First-principles data

formula, case, theory, remark, electron-impact ionisation rate coefficient for Maxwellian electrons at kT = 2 eV [m³/s], electron-impact ionisation rate coefficient for Maxwellian electrons at kT = 3 eV [m³/s], electron-impact ionisation rate coefficient for Maxwellian electrons at kT = 5 eV [m³/s], electron-impact ionisation rate coefficient for Maxwellian electrons at kT = 10 eV [m³/s]
gaseous IF4, name: iodine tetrafluoride, binary-encounter-Bethe (BEB) theory on Hartree-Fock orbitals with an ωB97M-V threshold, not checked against measurements, 2.4e-17, 3.2e-16, 3.4e-15, 2.8e-14
gaseous TiHCl3, name: trichlorohydridotitanium, binary-encounter-Bethe (BEB) theory on Hartree-Fock orbitals with an ωB97M-V threshold, not checked against measurements; Hartree-Fock's electronic state may differ from DFT's, 1.3e-16, 1.5e-15, 1.3e-14, 7.8e-14
gaseous MnBr(CO)5, name: bromopentacarbonylmanganese, binary-encounter-Bethe (BEB) theory on Hartree-Fock orbitals with an ωB97M-V threshold, not checked against measurements; its ionization threshold is unsure; Hartree-Fock's electronic state may differ from DFT's, 6.7e-16, 4.3e-15, 2.4e-14, 1.2e-13
gaseous GeI3, name: triiodogermyl radical, binary-encounter-Bethe (BEB) theory on Hartree-Fock orbitals with an ωB97M-V threshold, not checked against measurements, 9.9e-16, 7.1e-15, 3.9e-14, 1.7e-13
gaseous SnF4(py), name: tetrafluoro(pyridine)tin, binary-encounter-Bethe (BEB) theory on Hartree-Fock orbitals with an ωB97M-V threshold, not checked against measurements, 1.2e-16, 1.3e-15, 1.2e-14, 8e-14
gaseous SeEtF, name: ethylfluoroselenium, binary-encounter-Bethe (BEB) theory on Hartree-Fock orbitals with an ωB97M-V threshold, not checked against measurements, 3.3e-16, 2.3e-15, 1.3e-14, 6.7e-14
gaseous PtBr2, name: platinum dibromide, binary-encounter-Bethe (BEB) theory on Hartree-Fock orbitals with an ωB97M-V threshold, not checked against measurements; Hartree-Fock's electronic state may differ from DFT's, 3e-16, 2.7e-15, 1.8e-14, 9.3e-14
gaseous HOF, name: hypofluorous acid, binary-encounter-Bethe (BEB) theory on Hartree-Fock orbitals with an ωB97M-V threshold, not checked against measurements, 1.2e-17, 1.6e-16, 1.6e-15, 1.2e-14
gaseous Al(vinyl)Cl, name: chloro(vinyl)aluminium, binary-encounter-Bethe (BEB) theory on Hartree-Fock orbitals with an ωB97M-V threshold, not checked against measurements, 5.9e-16, 3.6e-15, 2e-14, 9e-14
gaseous BH(CO), name: carbonylhydridoboron, binary-encounter-Bethe (BEB) theory on Hartree-Fock orbitals with an ωB97M-V threshold, not checked against measurements, 1.7e-16, 1.2e-15, 6.8e-15, 3.4e-14
gaseous GeEt2, name: diethylgermanium, binary-encounter-Bethe (BEB) theory on Hartree-Fock orbitals with an ωB97M-V threshold, not checked against measurements, 7.9e-16, 4.8e-15, 2.5e-14, 1.2e-13
gaseous CrO2(OH)2, name: dihydroxodioxochromium, binary-encounter-Bethe (BEB) theory on Hartree-Fock orbitals with an ωB97M-V threshold, not checked against measurements; its ionization threshold is unsure; Hartree-Fock's electronic state may differ from DFT's, 4.3e-17, 5.6e-16, 5.5e-15, 3.9e-14
gaseous MoH5, name: molybdenum pentahydride, binary-encounter-Bethe (BEB) theory on Hartree-Fock orbitals with an ωB97M-V threshold, not checked against measurements; Hartree-Fock's electronic state may differ from DFT's, 2.2e-16, 1.8e-15, 1.2e-14, 5.9e-14
gaseous InMe(SH), name: methyl(sulfanyl)indium, binary-encounter-Bethe (BEB) theory on Hartree-Fock orbitals with an ωB97M-V threshold, not checked against measurements, 7.5e-16, 4.4e-15, 2.2e-14, 9.5e-14
gaseous SiH3(OMe), name: methoxysilane, binary-encounter-Bethe (BEB) theory on Hartree-Fock orbitals with an ωB97M-V threshold, not checked against measurements, 1.1e-16, 1.1e-15, 8.7e-15, 5.1e-14
gaseous Al(C5Me5)Me, name: methyl(pentamethylcyclopentadienyl)aluminium, binary-encounter-Bethe (BEB) theory on Hartree-Fock orbitals with an ωB97M-V threshold, not checked against measurements, 2.8e-15, 1.2e-14, 5.4e-14, 2.3e-13
gaseous HfCpBr, name: bromo(cyclopentadienyl)hafnium, binary-encounter-Bethe (BEB) theory on Hartree-Fock orbitals with an ωB97M-V threshold, not checked against measurements; Hartree-Fock's electronic state may differ from DFT's; a ground state's spin is unsure; spin-contaminated, 1.8e-15, 9.2e-15, 4.2e-14, 1.7e-13
gaseous SeMe(NCO), name: (isocyanato)(methyl)selenium, binary-encounter-Bethe (BEB) theory on Hartree-Fock orbitals with an ωB97M-V threshold, not checked against measurements, 3.8e-16, 2.5e-15, 1.5e-14, 7.3e-14
gaseous SH(NMe2), name: (dimethylamido)hydridosulfur, binary-encounter-Bethe (BEB) theory on Hartree-Fock orbitals with an ωB97M-V threshold, not checked against measurements, 3.8e-16, 2.7e-15, 1.6e-14, 8.1e-14
gaseous Ru(PF3)2, name: bis(trifluorophosphine)ruthenium, binary-encounter-Bethe (BEB) theory on Hartree-Fock orbitals with an ωB97M-V threshold, not checked against measurements; Hartree-Fock's electronic state may differ from DFT's; a ground state's spin is unsure, 3.9e-16, 2.6e-15, 1.5e-14, 8.3e-14
gaseous GaCl3(OMe2), name: trichloro(dimethyl ether)gallium, binary-encounter-Bethe (BEB) theory on Hartree-Fock orbitals with an ωB97M-V threshold, not checked against measurements, 2.4e-16, 2.6e-15, 2e-14, 1.2e-13
gaseous BFI2, name: fluorodiiodoborane, binary-encounter-Bethe (BEB) theory on Hartree-Fock orbitals with an ωB97M-V threshold, not checked against measurements, 4.9e-16, 3.8e-15, 2.2e-14, 1e-13
gaseous MoF2Cl3, name: trichlorodifluoromolybdenum, binary-encounter-Bethe (BEB) theory on Hartree-Fock orbitals with an ωB97M-V threshold, not checked against measurements; its ionization threshold is unsure; Hartree-Fock's electronic state may differ from DFT's, 2e-16, 1.9e-15, 1.4e-14, 8.5e-14
gaseous C2H3F, name: fluoroethylene, binary-encounter-Bethe (BEB) theory on Hartree-Fock orbitals with an ωB97M-V threshold, not checked against measurements, 8.8e-17, 7.4e-16, 5.2e-15, 3e-14
gaseous Zn(vinyl)2, name: divinylzinc, binary-encounter-Bethe (BEB) theory on Hartree-Fock orbitals with an ωB97M-V threshold, not checked against measurements, 4.7e-16, 3.4e-15, 2e-14, 9.3e-14
gaseous NHBr2, name: dibromoamine, binary-encounter-Bethe (BEB) theory on Hartree-Fock orbitals with an ωB97M-V threshold, not checked against measurements, 2.9e-16, 2.4e-15, 1.5e-14, 7.5e-14
gaseous InH2(OH2), name: aquadihydridoindium, binary-encounter-Bethe (BEB) theory on Hartree-Fock orbitals with an ωB97M-V threshold, not checked against measurements, 8.4e-16, 4e-15, 1.7e-14, 6.6e-14
gaseous MgCp, name: (cyclopentadienyl)magnesium, binary-encounter-Bethe (BEB) theory on Hartree-Fock orbitals with an ωB97M-V threshold, not checked against measurements, 1.9e-15, 8.6e-15, 3.5e-14, 1.3e-13
gaseous ZnMe(OtBu), name: (tert-butoxo)(methyl)zinc, binary-encounter-Bethe (BEB) theory on Hartree-Fock orbitals with an ωB97M-V threshold, not checked against measurements, 3.3e-16, 2.8e-15, 2e-14, 1.1e-13
gaseous MoO2(NEt2), name: (diethylamido)dioxomolybdenum, binary-encounter-Bethe (BEB) theory on Hartree-Fock orbitals with an ωB97M-V threshold, not checked against measurements; Hartree-Fock's electronic state may differ from DFT's, 3.1e-16, 2.6e-15, 1.9e-14, 1.1e-13
gaseous Mo(NtBu)Me2, name: (tert-butylimido)dimethylmolybdenum, binary-encounter-Bethe (BEB) theory on Hartree-Fock orbitals with an ωB97M-V threshold, not checked against measurements; Hartree-Fock's electronic state may differ from DFT's, 6.5e-16, 4.8e-15, 3e-14, 1.6e-13
gaseous Si(OH)3, name: trihydroxosilicon, binary-encounter-Bethe (BEB) theory on Hartree-Fock orbitals with an ωB97M-V threshold, not checked against measurements, 2.4e-16, 1.5e-15, 8.6e-15, 4.6e-14